formula; space group; theory; result
Cu2BaF8; P-1, No. 2; r²SCAN; "electron density-of-states effective mass 8.3 m_e; effective density of states in the conduction band at 300 K 6e+20 cm^-3; energy offset of the next same-spin conduction band 0.05 eV; hole effective mass 5.2 m_e; effective hole mass for density of states calculations 6.1 m_e; valence band effective density of states Nv at 300 K 3.8e+20 cm^-3"
FeCoP2O7; P1, No. 1; r2SCAN+U; "electron density-of-states effective mass 26 m_e; effective density of states in the conduction band at 300 K 3.3e+21 cm^-3; energy offset of the next same-spin conduction band 0.61 eV; effective hole mass for density of states calculations 22 m_e; valence band effective density of states Nv at 300 K 2.6e+21 cm^-3; VB1–VB2 splitting in the spin channel of the VBM 0.89 eV"
YCm3(PO4)4; Cm, No. 8; r²SCAN; "electron density-of-states effective mass 34 m_e; effective density of states in the conduction band at 300 K 4.9e+21 cm^-3; energy offset of the next same-spin conduction band 0.00 eV; exchange splitting between the conduction band minima of the two spin channels 0.09 eV; hole effective mass 14 m_e; effective hole mass for density of states calculations 9.5 m_e"
NiMnV2O7; C2; r2SCAN+U; "electron density-of-states effective mass 5.5 m_e; effective density of states in the conduction band at 300 K 3.2e+20 cm^-3; energy offset of the next same-spin conduction band 0.04 eV; hole effective mass 12 m_e; effective hole mass for density of states calculations 11 m_e; valence band effective density of states Nv at 300 K 9.2e+20 cm^-3"
AuZnRbSe2; Cmme, No. 67; r2SCAN+rVV10; "electron density-of-states effective mass 0.38 m_e; effective density of states in the conduction band at 300 K 5.9e+18 cm^-3; energy separation between the two lowest conduction bands 0.37 eV; hole effective mass 0.54 m_e; effective hole mass for density of states calculations 1.4 m_e; valence band effective density of states Nv at 300 K 4.3e+19 cm^-3"
NpAc3K4S8; R-3m, No. 166; r2SCAN+rVV10; "electron density-of-states effective mass 0.37 m_e; effective density of states in the conduction band at 300 K 5.5e+18 cm^-3; energy offset of the next same-spin conduction band 0.09 eV; exchange splitting between the conduction band minima of the two spin channels 0.16 eV; hole effective mass 4.6 m_e; effective hole mass for density of states calculations 5.1 m_e"
MgV4O20P4; P1, No. 1; r2SCAN+U; "electron density-of-states effective mass 5.9 m_e; effective density of states in the conduction band at 300 K 3.6e+20 cm^-3; energy offset of the next same-spin conduction band 0.34 eV; exchange splitting between the conduction band minima of the two spin channels 0.01 eV; hole effective mass 7.3 m_e; effective hole mass for density of states calculations 6.6 m_e"
PtBa5Se4; I4/mmm, No. 139; r2SCAN+rVV10; "electron density-of-states effective mass 1.2 m_e; effective density of states in the conduction band at 300 K 3.2e+19 cm^-3; energy separation between the two lowest conduction bands 0.96 eV; hole effective mass 0.79 m_e; effective hole mass for density of states calculations 2.4 m_e; valence band effective density of states Nv at 300 K 9e+19 cm^-3"
SrPdO3; P63mc; r²SCAN; "electron density-of-states effective mass 7.4 m_e; effective density of states in the conduction band at 300 K 5.1e+20 cm^-3; energy separation between the two lowest conduction bands 0.00 eV; hole effective mass 2.8 m_e; effective hole mass for density of states calculations 5.8 m_e; valence band effective density of states Nv at 300 K 3.5e+20 cm^-3"
V2MgCuO7; P2/c, No. 13; r²SCAN; "electron density-of-states effective mass 7.9 m_e; effective density of states in the conduction band at 300 K 5.6e+20 cm^-3; energy offset of the next same-spin conduction band 0.15 eV; hole effective mass 40 m_e; effective hole mass for density of states calculations 16 m_e; valence band effective density of states Nv at 300 K 1.6e+21 cm^-3"
NiLa4LiO8; Cmmm, No. 65; r2SCAN+U; "electron density-of-states effective mass 17 m_e; effective density of states in the conduction band at 300 K 1.7e+21 cm^-3; energy offset of the next same-spin conduction band 0.48 eV; hole effective mass 4.0 m_e; effective hole mass for density of states calculations 6.4 m_e; valence band effective density of states Nv at 300 K 4e+20 cm^-3"
ordered K0.5Na2.5P; Immm, No. 71; r2SCAN+rVV10; "electron density-of-states effective mass 0.13 m_e; effective density of states in the conduction band at 300 K 1.2e+18 cm^-3; energy separation between the two lowest conduction bands 1.00 eV; hole effective mass 1.1 m_e; effective hole mass for density of states calculations 3.4 m_e; valence band effective density of states Nv at 300 K 1.6e+20 cm^-3"